Calculated properties

formula, space group, case, functional, remark, result
bare W(110) surface, -, "surface W atom (bonded to 10 W, and to 5 C of the adsorbate; 0.3 Å above the adsorbate-free surface's top heavy atom) beside the adsorbed product of the step C5H5* → C5H4* + H* (earlier: Cp is adsorbed alone), coverage 0.88 per nm²", r²SCAN on r²SCAN+rVV10 geometries, the product may have lower forms, "Bader atomic charge q(W) in the electronic ground state 0.44 e; W Bader charge (core-hole state, incl. hole charge) -0.10 e"
bare Pd(111) surface, -, "W atom (in F5W; bonded to 5 F, and to 3 Pd of the surface) of the adsorbed product of the step WF6 → WF5* + F*, coverage 0.95 per nm²", r²SCAN on r²SCAN+rVV10 geometries, the product may have lower forms, "Bader atomic charge q(W) in the electronic ground state 2.85 e; W Bader charge (core-hole state, incl. hole charge) 2.45 e; ΔN_Bader of the adsorbate (core-hole state minus ground state, overestimates charge transfer) 1.20"
hydroxyl-covered monoclinic HfO2(-111) with OH densities of 2.3 nm⁻² (terminal) and 2.3 nm⁻² (bridging), -, "W atom (in C8H19N2OW; bonded to 2 N and O, and to 2 O of the surface) of the adsorbed product of the step O-W(NtBu)2(NMe2)* + H2O → O-W(NtBu)2(OH)* + HNMe2 (earlier: W(NtBu)2(NMe2)2 binds at O-H and loses NMe2 as HNMe2), coverage 0.76 per nm²", r²SCAN on r²SCAN+rVV10 geometries, the product may have lower forms, "Bader atomic charge q(W) in the electronic ground state 2.62 e; W Bader charge (core-hole state, incl. hole charge) 2.38 e; ΔN_Bader of the adsorbate (core-hole state minus ground state, overestimates charge transfer) 0.41"
Au, #225, W substituting for Au at the (111) coherent twin boundary, DFT (r2SCAN), -, Bader charge of W at the site nearest the fault plane 1.18 e; nearest-neighbor distance of W on the site nearest the fault plane 2.872 Å; tungsten Bader net charge away from the fault (bulk-like site) 1.18 e; shortest interatomic distance to W at a site far from the fault 2.863 Å; relaxation volume Ω_rel in the bulk-like region distant from the fault -1.5 Å3